Computed values

Task: estimate the evGW0@r2SCAN result for tetragonal SnZrSr₂O₆ [P4/mmm, tetragonal].
Answer: strong-absorption onset (α = 10 μm⁻¹) 6.485 eV, reflectance (589 nm) 9.619 %, refractive index at a wavelength of 589 nm 1.899, absorption index k at 589 nm 0.000, refractive index at a wavelength of 193 nm 2.381 and absorption index k at 193 nm 0.142

Q: What does HSE06 hybrid DFT give for tetragonal ZnPb₂F₆ [I4/mmm, tetragonal]?
A: The strong-absorption onset (α = 10 μm⁻¹) is 6.417 eV, the reflectance (589 nm) is 6.951 %, the refractive index at a wavelength of 589 nm is 1.716, the absorption index k at 589 nm is 0.000, the refractive index at a wavelength of 193 nm is 2.496 and the absorption index k at 193 nm is 0.141.

Q: What does r2SCAN meta-GGA give for trigonal SiC [P3m1, trigonal] (-1% strain applied along the [11̄00] axis)?
A: The strong-absorption onset (α = 10 μm⁻¹) is 5.087 eV, the reflectance (589 nm) is 20.30 %, the refractive index at a wavelength of 589 nm is 2.640, the absorption index k at 589 nm is 0.000, the refractive index at a wavelength of 193 nm is 3.873 and the absorption index k at 193 nm is 1.158.
Experimentally, unstrained SiC (wurtzite, P63mc) has a refractive index of 2.648 (at 589.5 nm).

Q: What does HSE06+D3 give for triclinic C₅H₃BrN₂O₂ [P1, triclinic] (under an applied pressure of 4 GPa)?
A: The strong-absorption onset (α = 10 μm⁻¹) is 3.238 eV, the reflectance (589 nm) is 11.87 %, the refractive index at a wavelength of 589 nm is 2.051, the absorption index k at 589 nm is 0.000, the refractive index at a wavelength of 193 nm is 1.780 and the absorption index k at 193 nm is 0.668.

Task: estimate the GGA-PBEsol result for wolframite NbInO₄.
Answer: strong-absorption onset (α = 10 μm⁻¹) 3.704 eV, reflectance (589 nm) 18.38 %, refractive index at a wavelength of 589 nm 2.501, absorption index k at 589 nm 0.000, refractive index at a wavelength of 193 nm 1.835 and absorption index k at 193 nm 1.251

Task: estimate the LAK result for LiCa2AgCl6 [R3] (at 2 GPa).
Answer: strong-absorption onset (α = 10 μm⁻¹) 5.830 eV, reflectance (589 nm) 8.012 %, refractive index at a wavelength of 589 nm 1.790, absorption index k at 589 nm 0.000, refractive index at a wavelength of 193 nm 2.173 and absorption index k at 193 nm 0.360

Task: estimate the GGA-PBEsol result for trigonal PbSrK₂Si₂O₇ [P3, trigonal] (in the K₂SrPbGe₂O₇ lattice).
Answer: strong-absorption onset (α = 10 μm⁻¹) 3.761 eV, reflectance (589 nm) 9.375 %, refractive index at a wavelength of 589 nm 1.883, absorption index k at 589 nm 0.000, refractive index at a wavelength of 193 nm 1.627 and absorption index k at 193 nm 0.385

Task: estimate the SCAN0 result for orthorhombic AuFr₄Br₃ [Cmmm, orthorhombic].
Answer: strong-absorption onset (α = 10 μm⁻¹) 4.939 eV, reflectance (589 nm) 6.885 %, refractive index at a wavelength of 589 nm 1.712, absorption index k at 589 nm 0.000, refractive index at a wavelength of 193 nm 1.712 and absorption index k at 193 nm 0.610

Q: What does HSE06+D3(BJ) give for trigonal SnHf₂S₄Se₂ [P3m1, trigonal] ((0001) biaxial strain, ε∥ = +1.5%, ε⊥ = 0)?
A: The strong-absorption onset (α = 10 μm⁻¹) is 2.605 eV, the reflectance (589 nm) is 27.06 %, the refractive index at a wavelength of 589 nm is 3.169, the absorption index k at 589 nm is 0.007, the refractive index at a wavelength of 193 nm is 2.477 and the absorption index k at 193 nm is 1.705.

Q: What does GGA-PBEsol give for cubic Sn₂Bi₂O₇?
A: The strong-absorption onset (α = 10 μm⁻¹) is 3.469 eV, the reflectance (589 nm) is 20.46 %, the refractive index at a wavelength of 589 nm is 2.652, the absorption index k at 589 nm is 0.000, the refractive index at a wavelength of 193 nm is 1.670 and the absorption index k at 193 nm is 1.911.

Task: estimate the TM result for triclinic RuLaSr₂O₆ [P1̄, triclinic].
Answer: strong-absorption onset (α = 10 μm⁻¹) 2.148 eV, reflectance (589 nm) 25.82 %, refractive index at a wavelength of 589 nm 3.000, absorption index k at 589 nm 0.421, refractive index at a wavelength of 193 nm 2.305 and absorption index k at 193 nm 1.315

Task: estimate the HSE06 hybrid DFT result for tetragonal ordered Cs₀.₅K₀.₅CaSb [P4mm, tetragonal].
Answer: strong-absorption onset (α = 10 μm⁻¹) 2.640 eV, reflectance (589 nm) 23.24 %, refractive index at a wavelength of 589 nm 2.861, absorption index k at 589 nm 0.001, refractive index at a wavelength of 193 nm 0.825 and absorption index k at 193 nm 1.196